First-principles data

bare Mo(110), reaction F* + SiF3* → SiF4 (ligand's removal by a reducing agent's fragment; following SiF4 → SiF3* + F*; the grafted Si is bonded to three Mo of the surface), 1.12 nm² cell | r2SCAN+rVV10 (remark: not checked against measurements; a higher saddle may lie on the way) | activation barrier 0.72 eV | barrier for the back reaction of the adsorbed products 0.12 eV | overall activation energy, largest rise from any state to a later one, with desorption included 1.46 eV
organosilicate glass (SiCOH) with CH2 as a quarter of its bridges (modelled as Si32C16O48H32), reaction Si-O + HF → Si-F + H-O of one molecule with one Si-O bond, at the bond with the lowest transition state found | r2SCAN+rVV10 (remark: barely checked against measurements; the glass is a bond-switching model; probably about 0.2 eV too low, to judge by coupled cluster on molecules) | activation energy Ea from the lowest-energy pre-reaction state at the bond 0.87 eV